Simulation summary

At the HSE level, a substitutional lanthanum impurity at the niobium site in monoclinic KNbO₃ (Pm) (substituted fraction x = 1/6) shows a computed max. energy gap near E_F of 2.089 eV, a computed highest occupied to lowest unoccupied eigenvalue gap of 0.418 eV, a net spin magnetisation per cell of 2 Bohr magnetons and a maximum spin magnetic moment on a single atom of 0.705 Bohr magnetons.
At the PBE0 level, rhombohedral BaBiO3 (R-3) shows a computed max. energy gap near E_F of 1.731 eV and a computed highest occupied to lowest unoccupied eigenvalue gap of 1.731 eV.
At the HSE level, a substitutional molybdenum impurity at the aluminum site in orthorhombic perovskite ScAlO₃ (substituted fraction x = 1/8) shows a computed max. energy gap near E_F of 2.956 eV, a computed highest occupied to lowest unoccupied eigenvalue gap of 2.956 eV and a net spin magnetisation per cell of 3 Bohr magnetons.
At the HSE level, a substitutional lead impurity at the lithium site (site 1 of 2) in wurtz-kesterite Li₂ZnSnSe₄ (substituted fraction x = 1/8) shows a computed max. energy gap near E_F of 1.251 eV, a computed highest occupied to lowest unoccupied eigenvalue gap of 0.518 eV, a net spin magnetisation per cell of 1 Bohr magnetons and a maximum spin magnetic moment on a single atom of 0.168 Bohr magnetons. When undoped Li2ZnSnSe4 (monoclinic, Pc) is measured, the band gap is 1.87 eV.